First-principles data

formula  case  method  remark  reaction energy for uptake of the ligand [eV]
alpha-AlF3 (01-12), 5-fold coordinated site  reaction AlH* + F* + H2(g) → AlH2* + HF(g) at a top Al atom (originally bonded to 5 F), A = 1.92 nm² per surface cell  r²SCAN+rVV10  not checked against measurements; a state may be metastable  2.35
clean surface of amorphous HfO2  reaction Hf(CF3COO)* + CF3COOH(g) → Hf(CF3COO)2* + H* (on O) at a top Hf atom (originally bonded to 5 O), A = 1.19 nm² per surface cell  HSE06-D3(BJ)//r²SCAN+rVV10  not checked against measurements; a state may be metastable; one patch of a glass that a learned potential made  -2.11
β-Ga2O3(010) slab with a fluorinated surface holding 11.6 F per nm²  reaction Ga(tfac)* + F* + Htfac(g) → Ga(tfac)2* + HF(g) (tfac = trifluoroacetylacetonate) at a top Ga atom (originally bonded to 3 F and 2 O), A = 1.37 nm² per surface cell  rev-vdW-DF2//r²SCAN+rVV10  not checked against measurements; a state may be metastable; the surface is metastable, as it has a lower form  0.39
amorphous form of HfF4  reaction Hf(OCH3)* + F* + Si(CH3)3(OCH3)(g) → Hf(OCH3)2* + SiF(CH3)3(g) at a top Hf atom (originally bonded to 6 F), A = 1.39 nm² per surface cell  HSE06-D3(BJ)//r²SCAN+rVV10  not checked against measurements; one site of one small amorphous model  -0.43
F-terminated m-HfO2(-111) (18.3 F nm⁻²)  reaction HfBr3* + F* + SiBr4(g) → HfBr4* + SiFBr3(g) at a top Hf atom (originally bonded to already come out onto the surface, 6.3 Å from its site, and has 6 F), rebuilt surface geometry, in-plane cell area 1.31 nm²  rev-vdW-DF2//r²SCAN+rVV10  not checked against measurements; a state may be metastable; the surface has many rebuilt forms, and lower ones may exist; the surface is metastable, as it has a lower form  0.04
F-terminated α-Al2O3(0001) (10.2 F/nm²)  reaction Al* + F* + Ga(NMe2)3(g) → Al(NMe2)* + GaF(NMe2)2(g) at a top Al atom (originally bonded to 3 F and 3 O), rebuilt surface geometry, in-plane cell area 1.37 nm²  r²SCAN+rVV10  not checked against measurements; the starting site has a lower form; the surface has many rebuilt forms, and lower ones may exist  -0.67
fluorinated (111) surface of cubic bixbyite In2O3, 3.4 F atoms/nm²  reaction In(NH3)* + NH3(g) → In(NH3)2* at a top In atom (originally bonded to 3 O and 3 F), A = 1.78 nm² per surface cell  RPBE//r²SCAN+rVV10  not checked against measurements; a state may be metastable  0.45
HfF4(100) slab  reaction Hf(OCH3)2* + F* + Si(CH3)3(OCH3)(g) → Hf(OCH3)3* + SiF(CH3)3(g) at a top Hf atom (originally bonded to 6 F), A = 1.52 nm² per surface cell  r²SCAN+rVV10  not checked against measurements; a state may be metastable  -0.13
(-111) face of β-ZrF4  reaction Zr* + F* + HNMe2(g) → Zr(NMe2)* + HF(g) at a top Zr atom (originally bonded to 6 F), A = 1.80 nm² per surface cell  RPBE//r²SCAN+rVV10  not checked against measurements  1.08